Crystal  Case  Method  Remark  Result
Pd_Co at the 7-fold CoSi2(001)/Si(001) interface  areal density 0.84 × 10¹⁴ cm⁻²  r²SCAN  the contact is strongly strained; an idealized interface; this method failed its lab check  segregation energy (from the interior of CoSi2) -0.60 eV
Fm-3m RbF(100) on P4mm PbTiO3(100)  -  r²SCAN+rVV10 with HSE06 band edges  -  valence offset (film less substrate) -3.64 eV; conduction offset (film less substrate) 1.24 eV
I-42m Cu2CdSnS4(001) on a P-4m2 AlInP2(001) [zincblende (100)] substrate  -  r²SCAN+rVV10  -  work of separation 1.45 J/m²; shortest distance across 2.24 Å; interface dipole -0.31 eV
Pnma Ni2Si(101) on Pmmn TaNi3(100)  -  r²SCAN+rVV10  -  work of separation 4.48 J/m²; shortest distance across 2.19 Å; contact potential 0.07 eV